Computed values

[HSE06] AgCo7Ta4 (space group R-3m): near-Fermi-level density of states (DOS, window half-width ≈ 0.4 eV) = 0.518 states/eV per atom, spin polarization ratio near the Fermi energy = 13.76 %, largest local magnetic moment (spin contribution) = 2.105 Bohr magnetons